DFT results

1. Si(100)-(2×1), with one H on each dimer atom, reaction Si-H* + NiCp2 → Si-Ni(C5H5)* + CpH (ligand exchange on a hydrogen-ended surface), 1.18 nm² cell: r²SCAN+rVV10 (remark: its electronic state is in doubt) zero-point correction to the activation barrier (from the adsorbed state) -0.02 eV, zero-point correction to the transition-state energy (relative to the separated reactants) -0.01 eV
2. β-Si3N4(0001) with NH2 at 6.0 × 10¹⁴ cm⁻² and NH at 6.0 × 10¹⁴ cm⁻², reaction N-H* + Pt(MeCp)Me3 → N-Pt(MeCp)Me2* + CH4 (first ligand exchange), computational cell spanning 1.50 nm^2: r²SCAN+rVV10 zero-point correction to the activation barrier (from the adsorbed state) -0.14 eV, zero-point correction to the transition-state energy (relative to the separated reactants) -0.13 eV, zero-point correction to the adsorption energy before reaction 0.01 eV, zero-point correction to the reaction energy (from the separated reactants to the separated products) -0.07 eV